According to LAK on r2SCAN geometries, an O atom (bonded to 1 In, 2 Ga and 1 Zn; 2.98 Å from the defect) at an O vacancy holding one H (charge -1; as H on metal; the missing O was bonded to 2 In and 1 Ga; nearest metals In at 1.8 Å, Ga at 2.1 Å, In at 2.4 Å, In at 3.5 Å and Ga at 3.5 Å) in amorphous InGaZnO4 cooled from the melt at 270 K/ps (remark: such values missed their lab check; a learned potential made the glass; it may ionize in a larger cell; metals trap two of the electrons, and in HSE06 such forms are almost never as stable as charge +1) has a ¹⁷O quadrupole coupling C_Q (eQV_zz/h) of 2.75 MHz.